First-principles data

formula & functional & nearest surface Zr distance from adsorbate Al [Å] & shortest Al(adsorbate)–Al(surface) bond length [Å] & nearest surface Al distance from adsorbate O [Å] & intramolecular C–H bond length of the adsorbed species [Å] & intramolecular Al–O bond length of the adsorbed species [Å] & intramolecular C–O bond length of the adsorbed species [Å] \\
\hline
AlH(CH$_3$O) on aluminum-terminated D0₂₃-structured ZrAl$_3$(110) & rev-vdW-DF2 & 2.80 & 2.86 & 1.88 & 1.10 & 1.86 & 1.44 \\